Simulation summary

r2SCAN meta-GGA gives a Ti4TaC4(110) slab (space group I4/m) (terminated by a half layer of Ta over TiC) an electron work function of 3.20 eV.
r2SCAN+rVV10 gives a RbTbSe2(10-14) slab (space group R-3m) (terminated by Se over RbTb) (remark: 4f levels left out) an azimuthally averaged tensile surface stress of 0.5 N/m.
r2SCAN meta-GGA predicts that a Ru3Si(001) slab (space group P4/mmm) (terminated by a half layer of Si over Ru) has a surface relaxation Δz of the outer Si atoms (relative to the slab center, outward positive) of -0.27 Å.
r2SCAN with HSE06 band edges gives BaAl2O(BO3)2 (space group R32) (remark: only lower bounds) a p-type pinning energy E_pin(p) − E_VBM of 1.67 eV and an n-type doping limit below the CBM of 0.58 eV.
r2SCAN meta-GGA predicts that the (001) surface of Ba5Ru2O9(O2) (space group C2/c) (ending in half a plane of O over Ba and O, from the bulk band edges) has a CBM depth below vacuum of 1.54 eV.
r2SCAN+rVV10 gives a C8HN4O2Rb(100) slab (space group P2_1/c) (terminated by a half layer of OH over a half layer of RbCN2, a half layer of CN, a half layer of C, a half layer of CO, a half layer of CN, a half layer of C, a half layer of C, a half layer of CN, a half layer of CO, a half layer of C, a half layer of CN, a half layer of RbCN2, a half layer of OH and OH) a surface relaxation Δz of the outer H atoms (relative to the slab center, outward positive) of -0.03 Å and a surface relaxation Δz of the outer O atoms (relative to the slab center, outward positive) of 0.10 Å.
r2SCAN+rVV10 predicts that the (102) facet of příbramite (copper antimony diselenide) (terminated by Se over 2 Cu) has a calculated surface gap of 0.48 eV.
HSE06 hybrid DFT gives the (100) surface of LaMn2O5 (space group Pbam) (ending in LaO2 over MnO2, from the bulk band edges) a CBM depth below vacuum of 2.78 eV.
HSE06 hybrid DFT gives a Sr6Y2Al4O15(001) slab (space group C2) (terminated by SrO over Sr, from the bulk band edges) a CBM depth below vacuum of -0.67 eV.
r2SCAN+rVV10 gives a neutral missing Ag atom in silver aluminum ditelluride (space group I-42d) (under silver-rich conditions) a formation energy E_f of 0.58 eV.
In the lab, WSi2 (I4/mmm) shows a formation enthalpy of -22.2 kcal/mol (298 K, listed as formation energy). r2SCAN meta-GGA predicts that tetragonal tungsten silicide (space group I4/mmm) has a formation energy per atom of -0.31 eV per atom.
r2SCAN meta-GGA predicts that a Ba3Bi4O12(310) slab (space group Im-3m) (terminated by 2 O over O) has an electron work function of 4.98 eV.
DD-RSH-CAM predicts that a K-on-Ba substitution in BaZn3V2O8(OH)2 (space group R-3m) (remark: further charges may be stable; By its imaginary polar vibration the perfect crystal would distort at 0 K, and these numbers are for the undistorted form) has a (-1/+1) charge transition level above the VBM of 0.61 eV and a (-1/+1) charge transition level below the CBM of 6.06 eV.
r2SCAN meta-GGA gives a Mg2Ir5SiB2(110) slab (space group P4/mbm) (terminated by a half layer of Si over 2 Ir) an azimuthally averaged tensile surface stress of 1.8 N/m.
r2SCAN with HSE06 band edges gives a Sn-on-In substitution in AgMg2InS4 (space group I-42m) (remark: further charges may be stable) a N_unpaired (q = +1) of 0.00 and a N_unpaired (q = 0) of 1.
r2SCAN meta-GGA gives the (001) surface of Sr4Sn3O10 (space group I4/mmm) (ending in O over Sr) a surface relaxation Δz of the outer O atoms (relative to the slab center, outward positive) of -0.01 Å.
r2SCAN+rVV10 predicts that a Cs4Re6(CN)4S9(100) slab (space group P-1) (terminated by 2 N over 2 Cs) has a γ_surf of 0.18 J/m2.
r2SCAN meta-GGA predicts that a Na3As-type trisodium phosphide(10-10) slab (terminated by a half layer of Na over Na2P) has a γ_surf of 0.36 J/m2.
r2SCAN with HSE06 band edges gives an Al-on-Sn substitution in kesterite-type copper zinc tin sulphide (in the growth environment that most promotes this defect) a formation energy at the VBM for charge state 0 of 0.90 eV and a formation energy at the VBM for charge state -1 of 0.96 eV.
HSE06 hybrid DFT gives a W-on-Ta substitution in β-tantalum oxide nitride a (0/+1) charge transition level above the VBM of 2.38 eV, a (0/+1) charge transition level below the CBM of 0.77 eV, a (-1/0) charge transition level above the VBM of 2.79 eV and a (-1/0) charge transition level below the CBM of 0.36 eV.
r2SCAN meta-GGA gives a Ba2RuF8(110) slab (space group C2/m) (terminated by F over Ba, from the bulk band edges) a CBM depth below vacuum of 4.31 eV.
HSE06 hybrid DFT predicts that the complex formed by a W-on-Hf substitution and a S-on-O substitution in monoclinic hafnium(IV) oxide (space group P2_1/c) (remark: some electrons of S_O–W_Hf(-3) may be the host's own; a level of S_O–W_Hf may be missing) has a net spin magnetic moment ms at defect charge -3 of 1 μ_B.
r2SCAN meta-GGA gives a dilute solid solution of indium in Cr5Ge3 (space group I4/mcm) (remark: it replaces Ge) a dissolution enthalpy under solute-saturated conditions of 0.65 eV and a ΔV of 11.0 Å³ per solute atom.
r2SCAN with HSE06 band edges gives an As-on-W substitution in tungstia (space group P2_1/c) a N_unpaired (q = +2) of 1, a N_unpaired (q = +1) of 0.00 and a N_unpaired (q = -1) of 0.00.
Experimentally, HfN (Fm-3m) has a formation enthalpy of -88.2 kcal/mol, or -1.91 eV/atom (B1, 298 K). r2SCAN meta-GGA predicts that rock-salt HfN (space group Fm-3m) has a formation energy per atom of -1.88 eV per atom.
r2SCAN+rVV10 gives the (101) surface of Ba3Al2P4 (space group Pnma) (ending in 2 Ba over Ba) a γ_surf of 0.69 J/m2.
HSE06 hybrid DFT gives an α-trizinc divanadate(010) slab (terminated by a half layer of ZnO2 over VO2, from the bulk band edges) a CBM depth below vacuum of 4.24 eV.
r2SCAN+rVV10 gives the (210) surface of Cd4BeSe5 (space group I-4) (ending in Se over Cd4BeSe3) an azimuthally averaged tensile surface stress of 0.2 N/m.
PBE0 predicts that the complex formed by a Mg-on-Hf substitution and an Al-on-Zr substitution in hafnium zirconate (space group Pc) (alloy in an ordered configuration) (remark: Al_Zr–Mg_Hf can rearrange into a lower defect) has an Eb (Al_Zr[-1] + Mg_Hf[-2] → (Al_Zr–Mg_Hf)[-3], positive means attraction) of -0.08 eV.
r2SCAN meta-GGA predicts that a Sc6Mg2N(100) slab (space group Fm-3m) (terminated by Sc4N over Sc2Mg2) has an electron work function of 3.27 eV.
r2SCAN meta-GGA predicts that a CoNiSi(100) slab (space group Pnma) (terminated by Co over Ni) has an on-site magnetic moment μ of the outermost Co atoms of 1.61 μ_B.
r2SCAN meta-GGA predicts that a PtIn(51-1) slab (space group C2/m) (terminated by PtIn2 over Pt) has an electron work function of 4.57 eV.